Within r²SCAN on r²SCAN+rVV10 geometries, a surface W atom (bonded to 10 W, and to 2 C of the adsorbate; level with the adsorbate-free surface's top heavy atom; one of 2 alike) beside reacted hexafluorobutadiene (split into 3 × F (on W) and C4F3 (on W)) on clean (110) surface of tungsten (coverage 0.88 × 10¹⁴ cm⁻²) (remark: other products may be lower) is found to have a Bader charge of W (ground state) of 0.36 e and a Bader charge of W (with the core hole, counting its charge) of -0.23 e.